| Compound | Symmetry | System | Functional | Remark | Result |
|---|---|---|---|---|---|
| Ga<sub>2</sub>AlP<sub>3</sub> | I-4m2, #119 | +2% biaxial strain in the (110) plane, other dimensions held | GFN1-xTB (tight binding) | - | energy relative to the unstrained cell 8.181 meV/atom; mean in-plane stress, positive in tension 2.837 GPa |
| LaCuOSe | P4/nmm | +3% biaxial strain in the (001) plane | PET-MAD-S 1.6 (machine-learned potential) | - | energy relative to the unstrained cell 11.44 meV/atom; mean in-plane stress, positive in tension 3.236 GPa |
| Mg<sub>7</sub>La | P4/mmm, #123 | -2% biaxial strain in the (001) plane | SevenNet-l3i5 (machine-learned potential) | - | energy relative to the unstrained cell 1.063 meV/atom; mean in-plane stress, positive in tension -0.344 GPa |
| Mo<sub>4</sub>S<sub>3</sub>Se<sub>4</sub>Te | Pm, #6 | -0.5% uniaxial strain along [010] | PBE+D3(BJ) | - | energy relative to the unstrained cell 0.321 meV/atom; uniaxial stress, positive in tension -0.938 GPa |
| Ga3AlN4 | Pm | -0.75% biaxial strain in the (001) plane | PET-OMAD-S (machine-learned potential) | - | energy relative to the unstrained cell 1.477 meV/atom; mean in-plane stress, positive in tension -2.844 GPa |
| rutile-type RuO<sub>2</sub> | - | +2.4% biaxial strain in the (001) plane, other dimensions held | GFN1-xTB (tight binding) | - | energy relative to the unstrained cell 14.95 meV/atom; mean in-plane stress, positive in tension 8.017 GPa |
| W<sub>4</sub>Mo | C2/m, #12 | +0.8% biaxial strain in the (100) plane | PET-OMat-S (machine-learned potential) | - | energy relative to the unstrained cell 3.215 meV/atom; mean in-plane stress, positive in tension 3.914 GPa |
| W2SSe3 | Pmn21 | +5.4% shear strain between [100] and [010] | rev-vdW-DF2 | - | energy relative to the unstrained cell 2.811 meV/atom; shear stress 0.755 GPa |
| ZrTi<sub>3</sub>O<sub>8</sub> | Cm, #8 | +2.4% biaxial strain in the (100) plane | GFN1-xTB (tight binding) | - | energy relative to the unstrained cell 6.745 meV/atom; mean in-plane stress, positive in tension 3.873 GPa |
| Sn<sub>4</sub>S<sub>3</sub>Se<sub>5</sub> | Cm, #8 | -1.5% biaxial strain in the (010) plane | rev-vdW-DF2 | - | energy relative to the unstrained cell 2.763 meV/atom; mean in-plane stress, positive in tension -1.153 GPa |
| Ga<sub>2</sub>AsBi | P3m1, #156 | +2% uniaxial strain along [1-100] | DFT-PBE | - | energy relative to the unstrained cell 1.998 meV/atom; uniaxial stress, positive in tension 1.238 GPa |
| MgZn<sub>3</sub>O<sub>4</sub> | Amm2, #38 | -1.6% uniaxial strain along [010] | rigid-ion Morse (force field) | - | energy relative to the unstrained cell 0.942 meV/atom; uniaxial stress, positive in tension -1.646 GPa |
| GaAl<sub>2</sub>N<sub>3</sub> | Cm, #8 | +0.5% biaxial strain in the (001) plane | MACE-MPA-0 (machine-learned potential) | - | energy relative to the unstrained cell 0.586 meV/atom; mean in-plane stress, positive in tension 1.676 GPa |
| MgZn<sub>5</sub>O<sub>6</sub> | R3, #146 | +3% biaxial strain in the (10-10) plane, other dimensions held | MACE-MPA-0+D3(BJ) (machine-learned potential) | - | energy relative to the unstrained cell 19.03 meV/atom; mean in-plane stress, positive in tension 7.824 GPa |
| TiMoSi2 | Pmm2 | +1.5% biaxial strain in the (001) plane | MACE-MPA-0 (machine-learned potential) | doubtful: it relaxed to a cell whose proportions differ from the given one's by over 8% | energy relative to the unstrained cell 6.088 meV/atom; mean in-plane stress, positive in tension 4.381 GPa |
| Ga<sub>5</sub>AlP<sub>6</sub> | P3m1, #156 | +1% uniaxial strain along [1-100] | GFN1-xTB (tight binding) | - | energy relative to the unstrained cell 0.710 meV/atom; uniaxial stress, positive in tension 1.022 GPa |
| CaZn<sub>4</sub>Cu | Cmmm, #65 | +0.75% biaxial strain in the (001) plane | DFT-PBEsol | doubtful | energy relative to the unstrained cell 0.749 meV/atom |
| CrMoN<sub>2</sub> | P-3m1, #164 | +2% biaxial strain in the (0001) plane | MACE-MPA-0 (machine-learned potential) | - | energy relative to the unstrained cell 14.10 meV/atom; mean in-plane stress, positive in tension 11.39 GPa |
| Al<sub>4</sub>SbAs<sub>3</sub> | P-43m, #215 | +2.25% biaxial strain in the (001) plane, other dimensions held | DFT-PBE | - | energy relative to the unstrained cell 10.33 meV/atom; mean in-plane stress, positive in tension 2.848 GPa |
| WMoO<sub>6</sub> | Imma, #74 | +5.4% shear strain between [010] and [001] | PET-OMAD-S (machine-learned potential) | - | energy relative to the unstrained cell 6.456 meV/atom; shear stress 2.742 GPa |
| InGa<sub>3</sub>N<sub>4</sub> | P3m1, #156 | -3% uniaxial strain along [0001], other dimensions held | GFN1-xTB (tight binding) | - | energy relative to the unstrained cell 7.759 meV/atom; uniaxial stress, positive in tension -6.059 GPa |
| PbBiFeTiO<sub>6</sub> | Imm2, #44 | -1% biaxial strain in the (100) plane | MACE-MPA-0 (machine-learned potential) | - | energy relative to the unstrained cell 1.513 meV/atom; mean in-plane stress, positive in tension -1.705 GPa |
| Lu<sub>2</sub>Si<sub>2</sub>O<sub>7</sub> | C2/m, #12 | +2.4% uniaxial strain along [100], other dimensions held | DFT-PBEsol | - | energy relative to the unstrained cell 6.182 meV/atom; uniaxial stress, positive in tension 6.905 GPa |
| LaYO<sub>3</sub> | P-3m1, #164 | -0.5% biaxial strain in the (10-10) plane | DFT-PBEsol | - | energy relative to the unstrained cell 0.249 meV/atom; mean in-plane stress, positive in tension -0.526 GPa |
| In<sub>3</sub>AlO<sub>6</sub> | R3, #146 | +2.4% biaxial strain in the (10-10) plane | DFT-PBE | - | energy relative to the unstrained cell 10.33 meV/atom; mean in-plane stress, positive in tension 5.864 GPa |
| MnTe | P63/mmc | +1.12% shear strain between [0001] and [11-20] | MACE-MPA-0 (machine-learned potential) | - | energy relative to the unstrained cell 0.234 meV/atom; shear stress 0.280 GPa |
| TaCl2I2 | Immm | +4.5% shear strain between [010] and [100] | rev-vdW-DF2 | - | energy relative to the unstrained cell 1.721 meV/atom; shear stress 0.372 GPa |
| GaSc5N6 | P-6m2 | -1.5% uniaxial strain along [0001] | PET-OMat-S (machine-learned potential) | - | energy relative to the unstrained cell 2.433 meV/atom; uniaxial stress, positive in tension -3.987 GPa |
| BiSb<sub>3</sub>Se<sub>2</sub>Te<sub>3</sub>S | Cm, #8 | +1.2% shear strain between [010] and [100] | PBE+D3(BJ) | - | energy relative to the unstrained cell 0.339 meV/atom; shear stress 0.311 GPa |
| tetragonal PbTiO3 | P4mm | +1.5% uniaxial strain along [110] | DFT-PBEsol | - | energy relative to the unstrained cell 1.605 meV/atom; uniaxial stress, positive in tension 2.678 GPa |
| TiB | Pnma, #62 | -1% biaxial strain in the (001) plane | PET-MAD-S 1.6 (machine-learned potential) | - | energy relative to the unstrained cell 2.810 meV/atom; mean in-plane stress, positive in tension -4.303 GPa |
| SnGeTe<sub>2</sub> | Cm, #8 | +1.2% shear strain between [001] and [010] | DFT-PBEsol | - | energy relative to the unstrained cell 0.484 meV/atom; shear stress 0.451 GPa |